Simulation summary

Crystal  Space group  Method  Result
tetragonal TaNiIrAl  #119  DFT-r2SCAN  magnetic moment 0.25 μB/atom
monoclinic CuPuCl<sub>6</sub>  #12  DFT-HSE06  computed E<sub>g</sub> (direct) 2.71 eV